Computed values

amorphous InGaZnO4, In atom (with a share of the trapped electrons; neighbours O at 2.06, 2.22, 2.23, 2.29 and 2.53 Å; nearest metal In at 2.82 Å; 2.01 Å from the defect) at an O vacancy (charge 0; the missing O was bonded to 3 In and 1 Ga; nearest metals In at 1.9 Å, In at 2.0 Å, In at 2.5 Å, Ga at 2.5 Å and Ga at 2.9 Å)
functional: r2SCAN
remark: not checked against measurements; a learned potential made the glass; with the core hole its sign may differ
initial-state In 1s binding-energy shift (relative to its element's mean in the defect-free film): 0.37 eV
initial-state In 1s binding-energy shift (relative to the same atom without the defect): 0.26 eV